Within DFT (PBEsol), BaSrRhPb (R3m) (remark: doubtful) is found to have a mean Fermi velocity ⟨vF⟩ of 2.998 10⁵ m/s.